Computed values

Compound, Symmetry, System, Method, Hole mass (harmonic mean over directions) [m_e]
PbTlI3, Pm-3m, external pressure of 6 GPa, rVV10, 0.039